* InBiV2O8 (space group P2/c), 2 + 2 superlattice: sX-LDA median optical transition energy 7.204 eV
* SnSe2 (space group I-42d): GW (G0W0 from r²SCAN) median optical transition energy 5.775 eV
* Al2SeSCl2 (space group Pm): HSE06+D3 median optical transition energy 8.893 eV
* Zn2Cd2SeTe3 (space group R3m), 4 + 4 superlattice: HSE median optical transition energy 5.338 eV